First-principles data

| Compound | System | Theory | Remark | Result |
|---|---|---|---|---|
| organosilicate glass (SiCOH) with CH3/Si = 1/3 (Si30C10O55H30 model) | reaction Si-CH3 + CH3OH → Si-OCH3 + CH4 of one molecule with one Si-CH3 bond, single typical bond, r = 1.83 Å, target Si (O 1.61, O 1.63, O 1.65, C 1.83 Å), departing C (3 H, 1 Si, at 110°, 111°, 112° to the bond) | r2SCAN+rVV10 | the glass is a bond-switching model | zero-point shift in the energy of the molecular precursor state at the bond (free gas and empty glass as reference) 0.03 eV; ZPE(TS) − ZPE(free gas) − ZPE(empty glass) -0.05 eV; ΔZPE of reaction (free gas + empty glass → reacted glass + gas-phase by-product) -0.02 eV |
| InGaZnO4 in the amorphous state | reaction Zn-O + H2 → Zn-H + H-O of one molecule with one Zn-O bond, for one 1.97 Å Zn–O bond chosen for a low-energy transition state, attacked Zn bonded to 4 O, leaving O bonded to 2 Zn and 2 In at 84°, 113° and 166° to that bond | r2SCAN+rVV10 | a learned potential made the glass | zero-point shift in the energy of the molecular precursor state at the bond (free gas and empty glass as reference) 0.12 eV |
| amorphous hydrogenated silicon with 10 at.% hydrogen content (simulated as H12Si108) | reaction Si-H + NH3 → Si-NH2 + H2 of one molecule with one Si-H bond, at a 1.5 Å bond chosen as representative, where the Si under attack has one H neighbor at 1.50 Å and three Si at 2.33, 2.35 and 2.48 Å, and the leaving H is bound to 1 Si | r2SCAN+rVV10 | a learned potential made the glass; other bonds change too; some cells of the glass have a lower form; the molecule is no longer intact at the start | zero-point shift in the energy of the molecular precursor state at the bond (free gas and empty glass as reference) 0.13 eV |